DFT results

Q: What does PBE+D3(BJ) give for AlB3N4 (space group Imm2) (under 1.5 GPa pressure)?
A: The computed band gap is 2.9 eV.

Q: What does HSE06@PBE give for rutile ZnF2 (space group P42/mnm)?
A: The computed band gap is 5.9 eV.
When it is measured, the band gap is 7.0 eV.

Q: What does GGA-PBEsol give for NaLaZr2O6 (space group P4/mmm)?
A: The computed band gap is 3.1 eV.

Task: estimate the r²SCAN+D3(BJ) result for AlP (space group R-3m) (on the lattice of GaP).
Answer: computed band gap 0.8 eV
Experimentally, unstrained AlP (zincblende, F-43m) has a band gap of 2.42 eV (300 K, indirect).

Q: What does GGA-PBEsol give for ScInN2 (space group Pm) (-3% uniaxial strain along [100])?
A: The computed band gap is 1.3 eV.

Q: What does r2SCAN meta-GGA give for BaHfP2 (space group R-3m) (under 1.5 GPa pressure)?
A: The computed band gap is 0.0 eV.

Q: What does HSE06 hybrid DFT give for Co3InSnS2 (space group R-3m)?
A: The computed band gap is 0.9 eV.

Q: What does HSE06+D3(BJ) give for GeSi2N4 (space group Pm) (-1% [010] uniaxial strain)?
A: The computed band gap is 5.5 eV.

Task: estimate the PBE0 result for Hg2SSe (space group P3m1) (biaxially strained by -2.25% in the (0001) plane).
Answer: computed band gap 0.7 eV

Task: estimate the GGA-PBEsol result for Sr3ZrHf2O9 (space group P4/mmm) (biaxially strained by -3% in the (001) plane).
Answer: computed band gap 3.5 eV

Task: estimate the GGA-PBEsol result for IrCo3Si4 (space group R3) ([0001]–[1-100] shear strain: +4.5%).
Answer: computed band gap 0.0 eV

Task: estimate the optB88-vdW result for Mo4SSe3Te4 (space group P3m1) (biaxially strained by +1.6% in the (0001) plane).
Answer: computed band gap 0.0 eV

Q: What does GGA-PBE give for a two-dimensional (2D) nanosheet of CdZnCl4?
A: The computed band gap is 4.0 eV.

Q: What does HSE06@PBE give for SrHBr (space group P4/nmm) (constrained to the SrHI lattice)?
A: The computed band gap is 4.9 eV.

Q: What does r2SCAN meta-GGA give for α-CsPbBr3 (-2.4% [111] uniaxial strain)?
A: The computed band gap is 2.0 eV.

Q: What does HSE06 hybrid DFT give for Al3InN4 (space group P-43m) (P-43m-ordered)?
A: The computed band gap is 3.8 eV.

Q: What does GW (G₀W₀@PBE) give for theta-Al2O3 (space group C2/m)?
A: The computed band gap is 7.3 eV.
As measured, it has a band gap of 7.4 eV (θ).

Q: What does GGA-PBEsol give for NbMoGe2Si2 (space group Pm) (biaxially strained by -1.5% in the (001) plane)?
A: The computed band gap is 0.0 eV.

Q: What does GGA-PBE give for GaAlPSb (space group R3m) (ε_biax = +3% in the (10-10) plane, all other strains zero) (remark: doubtful: the gap is so narrow that the bands may be crossed or inverted)?
A: The computed band gap is 0.0 eV.

Q: What does GW (G₀W₀@PBE) give for HfSiO4 (space group Cmmm)?
A: The computed band gap is 3.9 eV.
When HfSiO4 (amorphous) is measured, the band gap is 6.0 eV.

Task: estimate the PBE+D3(BJ) result for Cu2In (space group Amm2) (constrained to the Ag2In lattice).
Answer: computed band gap 0.0 eV

Q: What does PBE0@PBE give for GeBi2Sb2Te7 (space group P3m1) (remark: doubtful: the step to a band edge, which was taken from another method's bands, may not hold here)?
A: The computed band gap is 0.9 eV.

Task: estimate the HSE06@PBE result for cubic perovskite SrHfO3 (+1.6% [110] uniaxial strain, lateral dimensions fixed).
Answer: computed band gap 5.4 eV
In experiments on unstrained SrHfO3 (cubic perovskite, Pm-3m), the band gap is 6.1 eV.

Q: What does HSE06 hybrid DFT give for ZrSn3S8 (space group P-3m1)?
A: The computed band gap is 1.7 eV.

Task: estimate the B3LYP+D3(BJ) result for ScGaO3 (space group R32) (biaxially strained by +1.2% in the (0001) plane).
Answer: computed band gap 5.5 eV

Q: What does GGA-PBE give for CdMnTi2O6 (space group R3) ([11-20]–[0001] shear strain: +2.4%)?
A: The computed band gap is 1.5 eV.

Q: What does GGA-PBEsol give for CaInGe (space group P-62m) (constrained to the CaCdGe lattice)?
A: The computed band gap is 0.0 eV.

Task: estimate the HSE06@PBE result for ZnS (space group P63mc) (starting from P63mc structure 1).
Answer: computed band gap 3.4 eV
In experiments on ZnS (phase not stated), the band gap is 3.54 eV (bulk).

Task: estimate the revPBE+D3(BJ) result for 2H-SnS2 (space group P-3m1).
Answer: computed band gap 1.1 eV
Experiment gives SnS2 (P-3m1) a band gap of 2.2 eV (n-type).

Task: estimate the GGA-PBEsol result for Na2MnGeS4 (space group I-42m).
Answer: computed band gap 1.2 eV

Q: What does DFT-LDA give for LaCu (space group Pm-3m) (on the lattice of LaAg)?
A: The computed band gap is 0.0 eV.

Task: estimate the RPBE result for γ′-Fe4C (-1.5% [111] uniaxial strain).
Answer: computed band gap 0.0 eV